We ran PBEsol on NaCu3Hg2Ge2S8 [C2, #5] and found that its V/N is 20.6 Å3/atom.
When IrAu2Zn5 [I4/mmm] is calculated with PBEsol, the D(E) averaged from about 0.2 eV below to about 0.2 eV above E_F is 0.271 states/eV per atom, the Voigt–Reuss–Hill shear modulus is 49.05 GPa, the E_VRH is 133.2 GPa, the elastic stiffness coefficient c11 is 216.9 GPa, the elastic stiffness coefficient c12 is 111.5 GPa and the elastic stiffness coefficient c13 is 140.0 GPa.
When the Cd2Zn3S5 (010) surface [Cm, #8] (slab thickness = 5.8 Å) is calculated with r2SCAN+D3(BJ), the ionization potential is 6.15 eV.
When the Ag2CuAl2 (11-20) surface [R3m, #160] (slab thickness = 7.1 Å) is calculated with HSE06, the E_vac − E_F is 4.22 eV.
We ran r2SCAN+rVV10 on Y3Cu4Zn2 [C2/m, #12] and found that its D(E) averaged from about 0.2 eV below to about 0.2 eV above E_F is 0.686 states/eV per atom.
We ran PBEsol on a neutral Ru vacancy (8-fold site) in Ru3Ir2Cu2Al3 [P-1] (30-atom cell) and found that its D(E) averaged from about 0.4 eV below to about 0.4 eV above E_F is 0.855 states/eV per atom.
When Li2TlMnBr6 [P-1, #2] is calculated with PBEsol, the maximum local spin moment is 3.716 μB.
We ran GAM on Ag_Cu^× in Ag5Cu2 [C2/m, #12] (35-atom supercell) and found that its D(E) averaged from about 0.4 eV below to about 0.4 eV above E_F is 0.279 states/eV per atom.
When InAlTe3 [Cmc2_1, #36] is calculated with r2SCAN+D3(BJ)-ATM, the V/N is 32.6 Å3/atom.
When Ca6AgGa5 [Cmmm] is calculated with PBEsol, the D(E) averaged from about 0.4 eV below to about 0.4 eV above E_F is 0.478 states/eV per atom.
When a (0001) film of Ru4Co (about 11 Å thick ({111} on the underlying cubic axes), with Ir for the outermost Ru) is calculated with PBEsol+SOC, the magnetic moment per atom is 0.19 μ_B/atom.
When Au substituting for Ir in Y2IrNi3 [R-3m] (1 in 4) is calculated with r²SCAN, the substitution energy E_sub is 0.37 eV.
When Rb2GeCl3Br [Fmm2] is calculated with rSCAN, the theoretical band gap E_g is 1.79 eV.
We ran LDA on the Ta2W2C3Si (010) surface [C2/m, #12] (slab thickness = 7.7 Å) and found that its E_vac − E_F is 4.67 eV.
We ran SevenNet-l3i5+D3(BJ) (machine-learned potential) on the (11-20) surface of CaZnSbH [R3m] (8.6 Å film) and found that its surface energy is 0.66 J/m².
When the (100) surface of Mg2CuInS4 [I-42m] (8.4 Å film) is calculated with HSE06, the conduction band minimum below the vacuum level is 3.46 eV.